rhombohedral Sr2PdAl in #160, (11-20) facet, film thickness 17.4 Å by BLYP => vacuum work function 2.6 eV